Compound & Case & Method & d(C–C) at the saddle point for the bond being cleaved [Å] & Rigid-slab imaginary frequency at the first-order saddle point, given as a positive number [1/cm] & net Bader charge of the adsorbate at the transition state [e] & Zero-point vibrational energy correction to the forward reaction barrier [eV] \\
\hline
CCH2CH2CCCHCHC* dissociation into CCH2CH2C* and CCHCHC* on N-precovered Ir(111) (3.9 N/nm²) & periodic surface cell of 1.03 square nanometres & rev-vdW-DF2 & 1.95 & 568 & -0.83 & -0.08 \\